Q: What does LC-ωPBE-D3(BJ)/SMD//B3LYP-D4 give for silicon–oxygen bond rupture in a cluster model of P2O5–SiO2 glass, Si(OH)₃-OPO(OH)₂, on reaction with H₃PO₄ in aqueous media (3 additional explicit H₂O, etchant at 1 mol L⁻¹, associative reaction path) (remark: this method missed its lab check)?
A: The product-complex free energy at 25 °C, referenced to the free reactants is -17.2 kJ/mol.

Q: What does RPBE on rescaled r2SCAN geometries give for a freestanding (001) thin film (t = 3.12 nm) of tungsten disilicide (space group I4/mmm) ([110] transport at 300 K, 24 atomic layers, two Si-terminated surfaces with an as-cut outer Si–W interlayer distance of 1.29 Å) (remark: not checked against measurements)?
A: The ballistic conductance per unit width for a Fermi level shift of -0.2 eV is 11.2 G₀/nm, the ballistic conductance per unit width for a Fermi level shift of -0.1 eV is 9.37 G₀/nm, the ballistic conductance per unit width for a Fermi level shift of +0.1 eV is 9.44 G₀/nm and the ballistic conductance per unit width for a Fermi level shift of +0.2 eV is 11.5 G₀/nm.

Q: What does r2SCAN give for an O atom (of a hydroxyl; neighbours Ga at 1.87 Å (which has 4 O), Zn at 1.94 Å (4 O); H at 1.002 Å; 1.0 Å from the defect) at interstitial H (charge -1; as a hydroxyl; nearest metals Ga at 2.3 Å, Zn at 2.4 Å, In at 3.0 Å, Ga at 3.1 Å and In at 3.1 Å) in amorphous phase of In-Ga-Zn-O with 1:1:2 cation stoichiometry (remark: such values missed their lab check; a learned potential made the glass; it may ionize in a larger cell; metals trap two of the electrons, and in HSE06 such forms are almost never as stable as charge +1)?
A: The nuclear quadrupole coupling constant C_Q of ¹⁷O is 7.12 MHz and the EFG asymmetry parameter η is 0.34.

Q: What does r2SCAN give for an O atom (bonded to 2 In and 2 Ga; 4.00 Å from the defect) at an O vacancy with one H 6.8 Å away (charge +1; as H on metal; the missing O was bonded to 2 In, 1 Ga and 1 Zn; the metals nearest to the vacant site are Zn at 1.9 Å, In at 1.9 Å, Ga at 2.3 Å, In at 2.5 Å and In at 3.4 Å) in amorphous phase of In-Ga-Zn-O with 3:2:1 cation stoichiometry (remark: not checked against measurements; a learned potential made the glass; includes a lasting rearrangement of the glass; without the cell's charged background, about 0.2 eV higher per unit of positive charge; with the core hole its sign may differ)?
A: The initial-state O 1s core-level shift (CLS) from the mean O binding energy in the defect-free film is 0.82 eV and the initial-state oxygen 1s core-electron binding energy minus that of the same atom without the defect is 0.31 eV.

Task: estimate the r2SCAN result for Sb substituting for Si at the coincidence interface of B20 CoSi(001) with N-terminated TiN(111) (substituting for Si 1.7 Å from the interface plane, one solute atom per 1.15 nm², matched at 6:15 surface cells, rotated by 0°, TiN strained by 1.5% and -2.4%) (remark: not checked against measurements; an idealized interface, with no sites tried inside the TiN; r2SCAN probably overstates its magnetism; may not be fully relaxed; the host has moments that may be an artifact; the interface was relaxed in a higher electronic state).
Answer: impurity segregation energy with respect to a substitutional lattice site in bulk CoSi (negative if bound) -1.04 eV

Q: What does optB88-vdW//rev-vdW-DF2 give for Ru(trimethylenemethane)(CO)₃* → Ru(CO)₃* + trimethylenemethane* on Ru(10-15) precovered with 11.8 H per nm² (1.69 nm² cell, tmm: trimethylenemethane) (remark: the same calculation in rev-vdW-DF2 missed its lab check on clean surfaces' barriers; the clean surface's value is doubtful)?
A: The difference in gas-referenced transition-state energy between the covered and clean surfaces (covered − clean) is 1.95 eV.

Task: estimate the r2SCAN on HSE06 geometries result for a substitutional Pt impurity complexed with a substitutional In impurity in diamond cubic silicon (charge 0, spin 1/2, about Cs symmetry, nucleus: Si with 3 Si at 2.32 to 2.34 Å and 1 In at 2.54 Å, 6.22 Å from the atom with the most spin) (remark: the isotropic part lacks core polarization).
Answer: A_iso(²⁹Si) -24.0 MHz and A_dip(²⁹Si) (A∥ = A_iso + 2A_dip) -7.09 MHz

Task: estimate the transition-state theory on RPBE with r2SCAN+rVV10's prefactor result for a single Ni adatom at an A step (with a square microfacet) of Ag(111) (remark: the same calculation in r2SCAN+rVV10 missed its lab check on barriers; functionals disagree on its spin).
Answer: periphery-diffusion hopping rate per path along the foot of the step at 25 °C 160000 s⁻¹, periphery-diffusion hopping rate per path along the foot of the step at 100 °C 4.9e+06 s⁻¹, periphery-diffusion hopping rate per path along the foot of the step at 250 °C 2.5e+08 s⁻¹ and periphery-diffusion hopping rate per path along the foot of the step at 400 °C 2.2e+09 s⁻¹